Calculated properties

Task: estimate the r2SCAN+rVV10 result for one triplet O2 molecule in amorphous GeSe2 (at one cell's bottleneck, in a ring of 10 Ge and 10 Se atoms, centred 2.5 Å from the nearest atom of the undisturbed glass, closest contact O to Se 2.89 Å, at the transition state) (remark: a learned potential made the glass; the search can miss sites where the gas takes an electron or reacts; the top is approximate, as no saddle converged).
Answer: overall charge on the molecule by Bader partitioning -0.09 e, on-molecule spin as a fraction of the free-molecule spin (S/S_free) 0.97, bond length r of the molecule 1.230 angstrom, Δr_max of the host atoms 0.47 angstrom and glass-network distortion energy ΔE_dist 0.22 eV

Task: estimate the r2SCAN+rVV10 result for one H2O molecule in amorphous TiSi2O6 network (at rest in the lowest-energy site of one cell, centered 2.28 Å from the nearest atom of the pristine glass, shortest contact H–O 1.63 Å) (remark: a learned potential made the glass; bonds of the glass change).
Answer: overall charge on the molecule by Bader partitioning 0.05 e, r_max (longest bond in the molecule) 0.996 angstrom, Δr_max of the host atoms 0.33 angstrom and glass-network distortion energy ΔE_dist 0.46 eV